Computed values

Within HSEsol, NbK$_{2}$O$_{3}$F [I4mm, #107] is found to have a calculated band gap of 3.00 eV.
Within PBEsol, PdGeSi [I4mm, #107] is found to have a calculated band gap of 0.00 eV.
AgHS [Aem2] (+1.5% biaxial strain in the (100) plane, other dimensions held) was studied in LC-ωPBE, where its calculated band gap equals 7.97 eV.
Within HSE06, Ag$_{2}$LiRbTe$_{2}$ [P$\bar{3}$m1, #164] is found to have a calculated band gap of 1.42 eV.
Within DD-PBE0, TaTiLaO$_{6}$ [P$\bar{3}$1c, #163] ((0001) biaxial strain, ε = +1%) is found to have a calculated band gap of 5.68 eV.
Within HSE06, Al$_{2}$YSc$_{3}$N$_{6}$ [P$\bar{3}$m1, #164] is found to have a calculated band gap of 1.15 eV.
VB2 [R-3m] (+0.8% uniaxial strain along [0001]) was studied in HSE06, where its calculated band gap equals 0.00 eV. As measured, unstrained VB2 (P6/mmm) has a band gap of 0 eV (a metal, no gap).
Within TASK, Zn$_{5}$CaTe$_{6}$ [P3m1, #156] is found to have a calculated band gap of 2.47 eV.
Within DD-RSH-CAM, RbC$_{2}$O$_{2}$ [C2/m, #12] is found to have a calculated band gap of 6.32 eV.
Ag$_{2}$AuY$_{3}$ [P$\bar{3}$m1, #164] was studied in HSE06, where its calculated band gap equals 0.00 eV.
Within PBEsol, ZnPd$_{2}$Hf [P6$_{3}$/mmc, #194] is found to have a calculated band gap of 0.00 eV.
Tl$_{2}$CaSiSe$_{4}$ [I$\bar{4}$2m, #121] was studied in r²SCAN, where its calculated band gap equals 1.28 eV.